r2SCAN run on HfGeO4 (space group I41/amd), at 300 K finished: lattice thermal conductivity = 13 W/(m K), isotopically pure lattice thermal conductivity = 13 W/(m K), lattice thermal conductivity in 100 nm grains = 8.0 W/(m K), lattice thermal diffusivity = 5.0 mm²/s, isochoric heat capacity = 2.60 MJ/(m³ K), heat capacity weighted anharmonic linewidth percent of frequency = 1.4
r2SCAN run on B-Nb2O5 (space group C2/c), at 600 K finished: lattice thermal conductivity (a) = 3.7 W/(m K), lattice thermal conductivity (b) = 3.8 W/(m K), lattice thermal conductivity (c) = 4.3 W/(m K)
r2SCAN+U run on FeInTeO6 (space group P4_2nm), at 600 K finished: lattice thermal conductivity (a) = 6.5 W/(m K), lattice thermal conductivity (b) = 6.5 W/(m K), lattice thermal conductivity (c) = 6.7 W/(m K)
r2SCAN+U run on MgMnGa2O6 (space group R3), at 600 K finished: lattice thermal conductivity (a) = 5.5 W/(m K), lattice thermal conductivity (b) = 5.5 W/(m K), lattice thermal conductivity (c) = 5.6 W/(m K)
r2SCAN run on SrCuAs (space group P6_3/mmc), at 600 K finished: lattice thermal conductivity (a) = 2.9 W/(m K), lattice thermal conductivity (b) = 2.9 W/(m K), lattice thermal conductivity (c) = 2.0 W/(m K)
r2SCAN run on NaGdO2 (space group I4_1/amd), at 600 K finished: lattice thermal conductivity = 2.8 W/(m K), isotopically pure lattice thermal conductivity = 2.8 W/(m K), lattice thermal conductivity in 100 nm grains = 2.0 W/(m K), lattice thermal diffusivity = 1.0 mm²/s, isochoric heat capacity = 2.81 MJ/(m³ K), heat capacity weighted anharmonic linewidth percent of frequency = 7.3
r2SCAN run on Nb2Al (space group P42/mnm), at 300 K (remark: metallic, and in good metals electrons carry most of the heat; the lattice part leaves out scattering by electrons, so may be too high) finished: lattice thermal conductivity = 18 W/(m K), isotopically pure lattice thermal conductivity = 18 W/(m K), lattice thermal conductivity in 100 nm grains = 8.6 W/(m K), lattice thermal diffusivity = 7.9 mm²/s, isochoric heat capacity = 2.21 MJ/(m³ K), heat capacity weighted anharmonic linewidth percent of frequency = 0.65 [experimental value: thermal conductivity = 11.8 W/(m K)]
r2SCAN run on BiSiF7 (space group P2_1), at 300 K finished: lattice thermal conductivity = 1.1 W/(m K), isotopically pure lattice thermal conductivity = 1.1 W/(m K), lattice thermal conductivity in 100 nm grains = 1.0 W/(m K), lattice thermal diffusivity = 0.46 mm²/s, isochoric heat capacity = 2.48 MJ/(m³ K), heat capacity weighted anharmonic linewidth percent of frequency = 4.5